Computed values

adsorbate-free Cu (111) facet, surface Cu atom (bonded to H and 9 Cu, and to Si of the adsorbate; 0.1 Å above the adsorbate-free surface's top heavy atom; one of 2 alike) beside intact adsorbed SiH2Cl2, coverage 1.14 × 10¹⁴ cm⁻² by RPBE ΔSCF on r2SCAN+rVV10 geometries (remark: its lab check passed, but had no case like this) -> BE(Cu 2p3/2) relative to the Fermi edge with single-line experimental calibration 933.42 eV, XPS chemical shift of Cu 2p3/2 from the substrate component 0.61 eV